Computed values

formula & space group & theory & result \\
\hline
hexagonal Hf3Ni2AuZn3 & P-62m, hexagonal & DFT-r2SCAN & reflectance at a wavelength of 450 nm 58 %; reflectance at a wavelength of 550 nm 61 %; reflectance at a wavelength of 633 nm 53 %; reflectance at a wavelength of 650 nm 51 % \\
KBe2H5 & C2 & DFT-r2SCAN & valence-band hole effective mass at an angle of 14° to c 0.77 m_e; m*_h,b 1.4 m_e; hole eff. mass (14° from bc-plane normal) 1.6 m_e \\
monoclinic RhPtBi2 & Pm, monoclinic & DFT-r2SCAN & width of the hyperbolic region 0.00 eV; avg. Im ε_inter for λ from 800 to 2500 nm 49 \\
cubic Na10YbSn12 & I-43m, cubic & DFT-r2SCAN & bulk modulus B 24 GPa \\
monoclinic KV2TeO8 & C2/m, monoclinic & DFT-r2SCAN & ⟨q_Bader⟩(K) 0.90 e; ⟨q_Bader⟩(V) 2.24 e; ⟨q_Bader⟩(Te) 3.14 e; ⟨q_Bader⟩(O) -1.07 e \\
monoclinic RbPaTe2Cl & P2_1/m, monoclinic & r2SCAN+rVV10 & m_e* along b 8.3 m_e; conduction-band effective mass at 5° from the normal to the (001) plane 44 m_e \\
orthorhombic BaGdAgSe2S & Cmcm, orthorhombic & r2SCAN+rVV10 shifted to the HSE06 gap & index of refraction along a at a wavelength of 589 nm 2.77; refractive index along the b axis at 589 nm 2.70; refractive index n_c at 589 nm 2.73 \\
Sr6Si2NF & Fm-3m & r2SCAN+rVV10 & m_e* (DOS) 0.25 m_e; CB effective density of states at room temperature 3.1e+18 per cm³; energy offset of the second conduction band from the first 0.00 eV; hole mass 0.10 m_e; hole DOS effective mass 0.34 m_e; VB effective density of states at room temperature 4.9e+18 per cm³ \\